Computed values

Q: What does r2SCAN give for Ti3ON3 (I-43m)?
A: The 400–700 nm absorption cross section per volume of a sphere in water in the small-particle limit is 6.9 μm²/μm³ and the 700–1350 nm absorption cross section per volume of a sphere in water in the small-particle limit is 12 μm²/μm³.